Relaxed structures from a DFT study of the aqueous oxidation of the Si-C bond of Si(OH)2F-CH2SiH3 (a cluster model of SiC or SiCO) by H2O2; 3 further explicit waters, multistep oxidation

They can include metastable forms and fragments. Learned potentials proposed many of the starting structures.

The reactants' complex (1 C, 1 F, 15 H, 7 O and 2 Si atoms, singlet), relaxed in B3LYP-D4 in a continuum of water:
26
pbc="F F F"
O -0.088 0.61 -1.181
Si -1.301 -0.191 -0.424
O -1.267 0.039 1.192
F -2.693 0.439 -0.974
C -1.243 -1.973 -0.846
Si -1.053 -2.43 -2.659
O 2.652 0.444 0.593
O 2.477 -0.364 -0.588
O 1.129 -0.937 2.293
O -0.908 2.535 2.002
O 1.075 2.652 0.114
H 0.214 1.49 -0.833
H -1.189 0.973 1.554
H -0.399 -2.424 -0.295
H -2.164 -2.448 -0.464
H -2.125 -1.805 -3.476
H 0.26 -1.972 -3.179
H -1.136 -3.903 -2.825
H 2.137 -0.066 1.288
H 1.588 -0.084 -0.915
H 0.23 -0.645 2.023
H 1.212 -0.687 3.226
H -0.57 2.604 2.908
H -0.138 2.73 1.416
H 1.516 3.416 -0.285
H 1.783 1.998 0.334

The products' complex (1 C, 1 F, 15 H, 7 O and 2 Si atoms, singlet), relaxed in B3LYP-D4 in a continuum of water:
26
pbc="F F F"
O -1.541 -1.938 -0.71
Si -1.516 -0.466 -1.368
O -0.435 -0.22 -2.541
F -2.935 -0.273 -2.104
C -1.191 2.061 -0.334
Si 0.585 2.534 0.123
O -1.409 0.638 -0.164
O -0.106 -2.271 1.507
O -1.417 -0.142 2.511
O 2.274 -1.221 0.598
O 2.1 -0.765 -2.072
H -1.004 -2.136 0.108
H 0.536 -0.417 -2.371
H -1.904 2.584 0.323
H -1.421 2.369 -1.367
H 1.547 1.884 -0.798
H 0.722 4.01 0.025
H 0.871 2.099 1.513
H -1.472 0.205 1.593
H -0.159 -3.097 2.011
H -0.547 -1.571 2.057
H -0.864 0.498 2.986
H 3.004 -1.808 0.846
H 1.462 -1.651 0.96
H 2.19 -0.94 -1.098
H 2.63 0.031 -2.233

An intermediate (1 C, 1 F, 15 H, 7 O and 2 Si atoms, singlet), relaxed in B3LYP-D4 in a continuum of water:
26
pbc="F F F"
O 0.752 -1.095 -0.466
Si 0.621 0.101 0.732
O 0.833 1.729 0.338
F 2.299 -0.059 1.113
C 0.063 -0.405 2.444
Si 0.187 -2.229 2.833
O -1.893 -0.826 0.125
O -1.11 0.386 0.095
O 0.129 3.22 -1.847
O -1.421 1.202 -2.243
O 0.121 -0.673 -3.101
H 1.581 -1.596 -0.432
H 1.723 2.045 0.556
H -0.974 -0.089 2.636
H 0.709 0.114 3.174
H -0.152 -2.495 4.258
H 1.565 -2.74 2.601
H -0.738 -3.039 1.999
H -1.337 -1.45 -0.383
H -1.339 0.884 -1.236
H -0.323 4.037 -1.583
H -0.339 -1.451 -3.455
H -0.876 2.064 -2.245
H 0.406 2.782 -1.003
H 0.379 -0.916 -2.175
H -0.865 0.499 -2.734
